{"compound": "MoIr2", "space_group": "I41/amd", "system": "(001) surface, 11.5 Å film", "method": "hybrid DFT (HSE06)", "remark": "doubtful: it includes the strain energy of another functional's geometry", "surface formation energy [J/m^2]": 3.71}
{"compound": "cubic ScRhCu4", "space_group": "F-43m", "method": "WC", "near-Fermi-level density of states (DOS, window half-width ≈ 0.4 eV) [states/eV per atom]": 0.623}
{"compound": "RhPt2Al3", "system": "(110) film, about 8 Å thick, with Ti for the outermost Al", "method": "DFT-PBEsol", "work function [eV]": 4.41}
{"compound": "Bi2Se2Te", "space_group": "R3m", "system": "sheet, 1 layer", "method": "HSE06+D3", "cleavage energy Ecl [J/m^2]": 0.25}